Calculated properties

## Cu₅Ga (#155)
r²SCAN results
resistivity × MFP, worst axis: 9.26 ×10⁻¹⁶ Ω m²

## BaMnF₄ (#140)
r2SCAN+U results
in-plane (ab) hole effective mass: 22 m₀
hole effective mass along the c axis: 5.4 m₀

## CsK2Au3P2 (R-3m)
r2SCAN+rVV10 results
theoretical minimum direct band gap: 1.33 eV
bandgap calculated with spin–orbit coupling (SOC): 1.07 eV

## CsErSiS₄ (#19)
r2SCAN+rVV10 results
remark: 4f levels left out
hull distance: 0.0 meV atom⁻¹
crystal density: 4.16 g/cc
observed: CsErSiS4 (phase not stated): density = 4.085 g/cm³ (X-ray density, orthorhombic)

## C₁₃H₁₀AgF₃N₄O₃S (#2)
r2SCAN+rVV10 shifted to the HSE06 gap results
long-wavelength index of refraction: 1.82
electronic contribution to the dielectric constant: 3.31
index of refraction at 589 nm: 1.91
birefringence in the long-wavelength limit: 0.569
birefringence Δn at 589 nm: 0.722
optical absorption edge at 1 μm⁻¹ (direct transitions only): 2.85 eV

## Ca3CoRhO6 (C2/c)
r2SCAN+U results
maximum spin moment within an atomic sphere: 2.65 μ_B
ΔE (lowest non-altermagnetic order minus lowest altermagnetic order): -33 meV per magnetic atom
observed: Ca3CoRhO6 (R-3c): ordered moment = 3.7 μB (for Co, along c, ordered trigonal prismatic Co site, neutron diffraction)

## AsOF (#4)
r2SCAN+rVV10 results
electron density-of-states effective mass: 2.0 m₀
conduction band effective density of states Nc at 300 K: 6.9e+19 cm^-3
energy separation between the two lowest conduction bands: 0.53 eV
effective mass of a hole (m*h): 2.1 m₀
valence-band density-of-states effective mass: 3.6 m₀
effective density of states for holes at T = 300 K: 1.7e+20 cm^-3

## Cs₂RbAgCl₄ (#63)
r2SCAN+rVV10 results
cell volume per atom: 35.5 A^3/atom